## α-RuP4 (P21/c)
GW (G0W0 from r²SCAN) results
calculated minimum direct band gap: 1.40 eV
VBM quasiparticle weight Z: 0.77
Z factor at the conduction band edge: 0.79
calculated band gap including spin-orbit coupling: 1.28 eV
calculated lowest direct bandgap including spin-orbit interaction: 1.40 eV
experiment: band gap = 0.38 eV (r, CdP4 type, powder, 300 to 500 K, thermal gap, twice the resistivity activation energy, resistivity vs temperature)

## monoclinic RbLiSnS2 (C2/m, No. 12)
r²SCAN+rVV10 results
mh* at 26° from [101]: 0.83 m_0
mh* at 3° from [10−1]: 3.3 m_0
hole mass along the b-axis: 3.9 m_0

## Sr5O(PO4)3 (P63/m)
DFT (r2SCAN) results
mean atomic volume: 14 Å³ per atom

## orthorhombic CsTb2Ag3Te5 (Cmcm, No. 63)
r²SCAN+rVV10 shifted to the HSE06 gap results
refractive index at 589 nm for light polarized along a: 3.56
nb(589 nm): 3.45
refractive index at 589 nm for light polarized along c: 3.67

## monoclinic SrAl2As2 (P2/m, No. 10)
DFT (r2SCAN) results
hole effective mass mh* at 13° from [100]: 0.25 m_0
hole mass along the b-axis: 0.86 m_0
hole effective mass at 13 degrees from the direction perpendicular to the ab plane: 1.8 m_0

## monoclinic Sn4PTe2Se (P2/m, No. 10)
r²SCAN+rVV10 results
ε″ (interband, 3 eV): 16
ε″ (interband, 5 eV): 3.6

## orthorhombic La2PdGa (Amm2, No. 38)
DFT (r2SCAN) results
shear modulus: 7.1 GPa
elastic modulus (E): 20.4 GPa
Poisson's ratio: 0.44
density: 7.02 g cm⁻³
bulk modulus B: 50.5 GPa
universal anisotropy index A^U: 7.8

## cubic YRhPdZn (F-43m, No. 216)
DFT (r2SCAN) results
remark: elastically unstable
stiffness coefficient c11: 93.0 GPa
stiffness coefficient c12: 145 GPa
stiffness coefficient c44: 38.7 GPa